Simulation summary

Compound & Symmetry & Method & Result \\
\hline
TaWTiRu & No. 216 & DFT (PBEsol) & C$_{44}$ 73.46 GPa; unscreened plasma energy averaged over polarisation directions 5.410 eV; product of resistivity and electron mean free path, averaged over directions 11.62 10⁻¹⁶ Ω m²; polycrystalline Poisson's ratio ν (Hill average) 0.346; isotropic aggregate V$_P$ 5.082 km/s; transverse wave speed c$_T$ in a polycrystalline solid 2.463 km/s \\
ordered SrTe$_{0.25}$Se$_{0.75}$ & No. 221 & PET-OMAD-S (machine-learned potential) & average volume per atom 31 Å³ per atom \\
W2NbC3 & P-6m2 & DFT (r2SCAN) & ρλ perpendicular to the c-axis 11.01 10⁻¹⁶ Ω m²; ρλ figure of merit for c-axis transport 39.79 10⁻¹⁶ Ω m²; polycrystalline Poisson's ratio ν (Hill average) 0.243; isotropic aggregate V$_P$ 7.135 km/s; transverse wave speed c$_T$ in a polycrystalline solid 4.160 km/s; Debye temperature Θ$_D$ from the average sound velocity 622.1 K \\
HfPtSi & No. 216 & rSCAN & formation energy per atom -1.1 eV atom⁻¹ \\